Calculated properties

BaMgRh2N2 (P4/mmm) was studied in HSE06 hybrid DFT (remark: without LO-TO splitting), where its highest-frequency Γ mode without LO–TO splitting equals 864 cm-1. A15 Mo₃Si was studied in HSE06 hybrid DFT (remark: without LO-TO splitting), where its highest-frequency Γ mode without LO–TO splitting equals 347 cm-1. Within r2SCAN meta-GGA, SrSnSeO6 (P312) (on the lattice of CaSnSeO6) (remark: without LO-TO splitting) is found to have a highest-frequency Γ mode without LO–TO splitting of 728 cm-1. the lead mercury magnesium telluride PbHg₂MgTe₄ (I4̄, tetragonal) (on the lattice of CdHg2MgTe4) was studied in MACE-MPA-0 (machine-learned potential) (remark: without LO-TO splitting), where its highest-frequency Γ mode without LO–TO splitting equals 235 cm-1. Within MACE-MPA-0 (machine-learned potential), D022 VAl₃ (I4/mmm, tetragonal) (+1% biaxial strain in the (110) plane, other dimensions held) (remark: without LO-TO splitting) is found to have a highest-frequency Γ mode without LO–TO splitting of 329 cm-1. the manganese aluminum telluride MnAlTe (F4̄3m, cubic) was studied in MACE-MPA-0 (machine-learned potential) (remark: not the ground state; without LO-TO splitting), where its highest-frequency Γ mode without LO–TO splitting equals 99 cm-1. K2SnF6 (P-31m) was studied in r2SCAN meta-GGA (remark: without LO-TO splitting), where its highest-frequency Γ mode without LO–TO splitting equals 568 cm-1. intermetallic TiW₄ (R3̄m, rhombohedral) was studied in DFT (PBEsol) (remark: without LO-TO splitting), where its highest-frequency Γ mode without LO–TO splitting equals 293 cm-1. Within HSE06 hybrid DFT, KRbMg₃GeP₄ (P2, monoclinic) (+1.2% uniaxial strain along [001]) (remark: without LO-TO splitting) is found to have a highest-frequency Γ mode without LO–TO splitting of 380 cm-1. Within WC, beta1-Ni₃Si (+4.5% shear strain between [110] and [001]) (remark: without LO-TO splitting) is found to have a highest-frequency Γ mode without LO–TO splitting of 383 cm-1. Within r2SCAN meta-GGA, Hg₃SeTe₂ (I4̄m2, tetragonal) (-0.75% uniaxial strain along [100]) (remark: without LO-TO splitting) is found to have a highest-frequency Γ mode without LO–TO splitting of 148 cm-1. stannite Cu₂HgSiTe₄ (I4̄2m, tetragonal) (+1.6% uniaxial strain along [100]) was studied in DFT-LDA (remark: doubtful: differences from other cells or methods may come from unequal k-meshes, smearings or other settings; without LO-TO splitting), where its highest-frequency Γ mode without LO–TO splitting equals 350 cm-1. the cesium lead zinc telluride Cs₂PbZn₂Te₄ (C2/m, monoclinic) was studied in MACE-MPA-0+D3(BJ) (machine-learned potential) (remark: without LO-TO splitting), where its highest-frequency Γ mode without LO–TO splitting equals 177 cm-1. BCl₃ (P6₃/m, hexagonal) (at 4 GPa) was studied in rVV10 (remark: without LO-TO splitting), where its highest-frequency Γ mode without LO–TO splitting equals 900 cm-1. Sc₂GeSb₂Te₇ (P3̄m1, trigonal) was studied in r2SCAN+rVV10 (remark: without LO-TO splitting), where its highest-frequency Γ mode without LO–TO splitting equals 241 cm-1. Within DFT (PBEsol), CaPd₂PAs (I4mm, tetragonal) (remark: without LO-TO splitting) is found to have a highest-frequency Γ mode without LO–TO splitting of 349 cm-1. HfTiS2Se2 (C2/m) was studied in optB88-vdW (remark: without LO-TO splitting), where its highest-frequency Γ mode without LO–TO splitting equals 318 cm-1. Within HSE06 hybrid DFT, intermetallic MoCuAl₂ (P4/mmm, tetragonal) (remark: without LO-TO splitting) is found to have a highest-frequency Γ mode without LO–TO splitting of 370 cm-1. intermetallic YRuIn₅ (P4/mmm, tetragonal) was studied in HSE06 hybrid DFT (remark: without LO-TO splitting), where its highest-frequency Γ mode without LO–TO splitting equals 206 cm-1. Within r2SCAN meta-GGA, ordered SrSe₀.₂₅S₀.₅Te₀.₂₅ (Pmmm, orthorhombic) (on the lattice of Ba4SeS2Te) (remark: without LO-TO splitting) is found to have a highest-frequency Γ mode without LO–TO splitting of 183 cm-1. Cu₂POF₅ (Imm2, orthorhombic) was studied in r2SCAN meta-GGA (remark: doubtful: it relaxed to a cell whose proportions differ from the given one's by over 8%; without LO-TO splitting), where its highest-frequency Γ mode without LO–TO splitting equals 909 cm-1. intermetallic Zr₂ZnAl₃ (R3̄m, rhombohedral) was studied in HSE06 hybrid DFT (remark: without LO-TO splitting), where its highest-frequency Γ mode without LO–TO splitting equals 465 cm-1. the lithium potassium bismuth fluoride LiK₂BiF₆ (R3̄, rhombohedral) was studied in PET-MAD-S 1.6 (machine-learned potential) (remark: without LO-TO splitting), where its highest-frequency Γ mode without LO–TO splitting equals 471 cm-1. HfTiSi2S8 (I-4m2) was studied in r2SCAN meta-GGA (remark: without LO-TO splitting), where its highest-frequency Γ mode without LO–TO splitting equals 603 cm-1.